## O₄Pt₂Rb₃ (#63)
r2SCAN results
conduction-band effective mass: 17.00 m0

## Ag₂In₂Se₃Te (#5)
r²SCAN+rVV10 results
conduction-band effective mass: 0.07 m0

## BaSiTe3 (P-1)
r²SCAN+rVV10 results
conduction-band effective mass: 1.00 m0

## BaRh2(SeO3)4 (P2/c)
r2SCAN results
conduction-band effective mass: 1.90 m0

## CoF₆LiRu (#163)
r²SCAN+U results
conduction-band effective mass: 17.00 m0

## Br₂IPbRb (#127)
r²SCAN+rVV10 results
conduction-band effective mass: 0.20 m0

## C₁₄H₁₂N₂O₄ (#2)
r²SCAN+rVV10 results
conduction-band effective mass: 5.20 m0

## TlAuPSe2S (C2/m)
r²SCAN+rVV10 results
conduction-band effective mass: 0.32 m0

## AsLi₂NaS₄ (#31)
r2SCAN results
conduction-band effective mass: 1.50 m0

## F₆MoNa₃ (#14)
r²SCAN+U results
conduction-band effective mass: 0.58 m0

## AsBr₄Ca₈P₃ (#166)
r²SCAN+rVV10 results
conduction-band effective mass: 0.52 m0

## Ag₃F₈V (#21)
r2SCAN results
conduction-band effective mass: 4.80 m0

## CaMgTaN3 (P21/m)
r2SCAN results
conduction-band effective mass: 0.51 m0

## cyclotriborazane (B₃H₁₂N₃)
r²SCAN+rVV10 results
conduction-band effective mass: 1.50 m0

## NaPaS₃ (#148)
r²SCAN+rVV10 results
conduction-band effective mass: 10.00 m0

## Rb4Nd3SmSe8 (R-3m)
r²SCAN+rVV10 results
conduction-band effective mass: 0.57 m0

## AgO₅PZr (#15)
r2SCAN results
conduction-band effective mass: 0.57 m0

## CaMg₂O₇Ti₂ (#36)
r2SCAN results
conduction-band effective mass: 1.10 m0

## KO₆ScSe₂ (#62)
r2SCAN results
conduction-band effective mass: 4.00 m0

## Ca4AsS2Br (I4/mmm)
r²SCAN+rVV10 results
conduction-band effective mass: 0.40 m0

## C₁₅H₁₇FN₂O₂ (#2)
r²SCAN+rVV10 results
conduction-band effective mass: 4.30 m0

## Tl3Mn2CrF9 (C2/m)
r²SCAN+U results
conduction-band effective mass: 0.49 m0

## Ca₄O₁₉Ta₆ (#197)
r2SCAN results
conduction-band effective mass: 0.69 m0

## Br₆CsSmSr (#163)
r²SCAN+rVV10 results
conduction-band effective mass: 9.50 m0